DFT results

1. 2H-SiC (P63mc), Al substituting for Si, under -0.5% of biaxial strain in the (0001) plane, 12.5% Al: PBEsol a 3.062 Å, c-axis lattice parameter 5.118 Å, doped-site bond distance d_avg, averaged over the 4 nearest neighbours 1.967 Å, atomic volume change ΔΩ/Ω0 1.225 %
2. HfZrN2 (P4/mmm): PET-OMAD-S (machine-learned potential) compression modulus 255 GPa
3. NiFeTe2(11-20) slab (#164), 3.9 Å slab: PET-OMat-S (machine-learned potential) E_surf 0.14 J/m²
4. ScAlN2 (R3m), (11-20) surface, 8.2 Å film: BLYP (remark: doubtful: it includes the strain energy of another functional's geometry) E_surf 1.22 J/m²
5. ordered GaP0.2As0.4Sb0.4(11-20) slab (#160), 8.2 Å slab: HSE03 ionization potential (IP) 5.11 eV
6. AgAu4(001) slab (#12), 6.1 Å slab: PBEsol E_surf 1.16 J/m²
7. rock-salt ScN (Fm-3m), neutral Sc vacancy, 32-atom cell: PBEsol (remark: doubtful: the moment doesn't fit the electron count, so bands are partly filled on this k-mesh) net spin magnetisation per cell 0.892 Bohr magnetons, max. atomic spin moment ms 0.093 Bohr magnetons
8. ordered HfNCl0.5Br0.5 (#160), two-dimensional crystal, number of layers: 3: PBE+D3(BJ) calculated Eg (direct) 1.928 eV